DFT results

orthorhombic Ag₅IrY₆ (No. 65)
functional: DFT-r2SCAN
width of the hyperbolic frequency range: 0.00 eV
average imaginary part of the interband relative permittivity (800–2500 nm): 27

orthorhombic Zn₆Cu₅Ru (No. 71)
functional: DFT-r2SCAN
absorptive part of the interband relative permittivity at 3 eV: 7.7
absorptive part of the interband relative permittivity at 5 eV: 8.9

triclinic C₁₇H₁₃FN₂OS (No. 2)
functional: r2SCAN+rVV10
average C Bader charge: 0.18 e
average H Bader charge: 0.10 e
average O Bader charge: -1.21 e
average N Bader charge: -1.30 e
average S Bader charge: 0.04 e
average F Bader charge: -0.69 e

trigonal IrTlRbF₆ (No. 163)
functional: DFT-HSE06
maximum absolute site-projected moment within Ir spheres: 0.54 μ_B